Computed values

Crystal & Space group & Case & Functional & Distance from the Zn atom to its nearest neighbour, N (charge +2) [Å] \\
\hline
boron nitride (BN) & F-43m, No. 216 & Zn at an interstitial site & DD-RSH-CAM & 1.74 \\